Computed values

crystal, space group, case, theory, remark, result
wurtzite GaN, P6₃mc, "Oᵢ defect, M_tot = 1 μ_B at q = +1, M_tot = 0 μ_B at q = 0", DD-r2SCAN + one-dimensional multiphonon theory with HSE06 coupling, "the same atoms are lower as another defect; from an extrapolated curve; such values missed their lab check badly, and real capture can be far faster", direct MPE hole capture cross section at 300 K (initial charge 0) 5.7e-15 cm²
ZnGaInO₄, P2/m, "V_O defect, with an ordered cation distribution, O site with local environment 3 In + 1 Zn, mean neighbour distance 2.12 Å, net spin moment 1 μB when the charge is +1 and 0 μB when it is 0, in a metastable geometry when it is 0", HISS + one-dimensional multiphonon theory with HSE06 coupling, "one charge is never the lowest (negative U); one vibration describes it poorly; near or past the s-wave limit, so it only shows fast capture; such values missed their lab check badly, and real capture can be far faster", "direct multiphonon-emission cross section for conduction-band electron capture at 300 K, q = +1 5.2e-12 cm²"
monoclinic HfO2, P21/c, "interstitial H next to interstitial N, net spin 1 μB at charge -1 and 0 μB at charge -2, in a metastable form at charge -2", r2SCAN + one-dimensional multiphonon theory with HSE06 coupling, "one charge is never the lowest (negative U); the same atoms are lower as another defect; other routes probably dominate; depends on where the coupling is taken; such values missed their lab check badly, and real capture can be far faster", "direct multiphonon-emission cross section for conduction-band electron capture at 300 K, q = -1 1.6e-19 cm²"
α-Al₂O₃, -, "V_Al defect, spin-polarized, total moment 2 μB at charge state +1 and 3 μB at charge state 0, not the lowest-energy structure but a metastable one at charge state 0", HSE06 + one-dimensional multiphonon theory, "a lower electronic state was found; one vibration describes it poorly; near or past the s-wave limit, so it only shows fast capture; such values missed their lab check badly, and real capture can be far faster", "direct MPE hole capture cross section at 300 K (initial charge 0) 4.8e-14 cm²; direct MPE hole capture cross section at 150 K (initial charge 0) 6.3e-14 cm²; direct MPE hole capture cross section at 450 K (initial charge 0) 4e-14 cm²; hole trapping coefficient at 300 K via direct multiphonon emission, trap charge state 0 prior to capture 3.8e-07 cm³/s; thermal activation energy of σp near 300 K, hole capture by the defect in charge state 0 -0.01 eV"
β-Si3N4, P63/m, "vacancy of N next to a vacancy of Si, on the N site with 3 Si neighbours at a mean 1.73 Å, net spin 0 μB at charge -1 and 1 μB at charge -2, in a metastable form at charge -1", HSE06 + one-dimensional multiphonon theory, "a lower electronic state was found; one charge is never the lowest (negative U); near or past the s-wave limit, so it only shows fast capture; such values missed their lab check badly, and real capture can be far faster", "direct MPE hole capture cross section at 300 K (initial charge -2) 6.2e-14 cm²; direct MPE hole capture cross section at 150 K (initial charge -2) 1.2e-13 cm²; direct MPE hole capture cross section at 450 K (initial charge -2) 4.5e-14 cm²; hole trapping coefficient at 300 K via direct multiphonon emission, trap charge state -2 prior to capture 7.2e-07 cm³/s; thermal activation energy of σp near 300 K, hole capture by the defect in charge state -2 -0.02 eV"
c-Si, -, "Asᵢ defect, M_tot = 0 μ_B at q = +1, M_tot = 1 μ_B at q = 0", HSE06 + one-dimensional multiphonon theory, "one vibration describes it poorly; such values missed their lab check badly, and real capture can be far faster", "direct MPE hole capture cross section at 300 K (initial charge 0) 7.2e-16 cm²; direct MPE hole capture cross section at 150 K (initial charge 0) 3.9e-16 cm²; direct MPE hole capture cross section at 450 K (initial charge 0) 8.7e-16 cm²; hole trapping coefficient at 300 K via direct multiphonon emission, trap charge state 0 prior to capture 1.1e-08 cm³/s; thermal activation energy of σp near 300 K, hole capture by the defect in charge state 0 0.02 eV"
4H-SiC, P63mc, "Rh on Si's site, on the hexagonal site of Si, net spin 2 μB at charge -1 and 3 μB at charge -2", HISS + one-dimensional multiphonon theory with HSE06 coupling, "such values missed their lab check badly, and real capture can be far faster", "direct multiphonon-emission cross section for conduction-band electron capture at 300 K, q = -1 5.3e-18 cm²"
α-quartz SiO₂, P3₂21, "Fe_Si defect, M_tot = 5 μ_B at q = -1, M_tot = 4 μ_B at q = -2", r2SCAN + one-dimensional multiphonon theory with HSE06 coupling, "the repulsion is overstated; depends on where the coupling is taken; such values missed their lab check badly, and real capture can be far faster", "direct multiphonon-emission cross section for conduction-band electron capture at 300 K, q = -1 2.3e-24 cm²"